Simulation summary

Ta$_{5}$NbC$_{6}$(010) (C2/m) (14.3 Å film) was studied in DFT-PBE, where its E$_{vac}$ − E$_{F}$ equals 4.10 eV.

Within DFT (LDA), TiCo$_{2}$Al(110) (P4/mmm) (4.1 Å film) is found to have an E$_{vac}$ − E$_{F}$ of 4.73 eV.

Within DFT-PBEsol, a 2D sheet of GaScO$_{3}$ (P3m1) (2 layers) (remark: doubtful) is found to have an E$_{vac}$ − E$_{F}$ of 4.57 eV.

Nb$_{4}$CN(010) (P2$_{1}$/m) (7.8 Å film) was studied in DFT-r2SCAN, where its E$_{vac}$ − E$_{F}$ equals 3.41 eV.

Al$_{3}$Sn(100) (I4/mmm) (10.6 Å film) was studied in DFT-r2SCAN, where its E$_{vac}$ − E$_{F}$ equals 4.23 eV.

HfTiC(11$\bar{2}$0) (R3m) (6.3 Å film) was studied in vdW-DF-C09, where its E$_{vac}$ − E$_{F}$ equals 2.83 eV.

Within rev-vdW-DF2, a 2D sheet of MoReS$_{3}$Se (Pm) (3 layers) (remark: doubtful) is found to have an E$_{vac}$ − E$_{F}$ of 4.40 eV.

Within PW91, FeSi-type osmium monosilicide(001) (P2$_{1}$3) (7.1 Å film) is found to have an E$_{vac}$ − E$_{F}$ of 4.88 eV.